Computed values

orthorhombic Y₂Ta₇Ru₃B₈ (Pmmm, No. 47)
functional: GGA-PBE
D_calc: 11.92 g/cm^3
energy above the lowest-energy combination of other phases: 36 meV atom⁻¹
cohesive energy per atom: 7.44 eV per atom
D(EF): 0.29 per eV per atom